Q: What does DD-PBE0 on HSE06 geometries give for a Cu atom occupying a Hf lattice site (Cu(Hf)) in m-HfO₂ (charge 0, spin 1/2, about C1 symmetry, nucleus: Hf with 7 O at 2.04 to 2.24 Å, 2.09 Å from the atom with the most spin) (remark: hardly checked against measurements for such a metal; a lower, rearranged state exists; the isotropic part lacks core polarization)?
A: The isotropic ¹⁷⁷Hf hyperfine coupling a is -19.7 MHz and the axial ¹⁷⁷Hf hyperfine coupling b (A∥ = a + 2b) is -0.76 MHz.